| crystal | symmetry | system | theory | result |
|---|---|---|---|---|
| Nb2WGe2 | P4/mbm | - | DFT-PBEsol | compression modulus 210 GPa |
| BaLaFeTaO6 | I-4 | -2.4% uniaxial strain along [100] | hybrid DFT (HSE06) | largest single-site spin moment (m_max) 3.659 Bohr magnetons |
| cubic Co11Si5 (cobalt silicide) | Pm-3m | - | hybrid DFT (HSE06) | formation energy -0.39 eV/atom |
| tetragonal BaPt2Sb2 (barium platinum antimonide) | I4/mmm | - | DFT-PBEsol | density of states N(E) averaged over approximately EF ± 0.2 eV 0.445 states/eV per atom |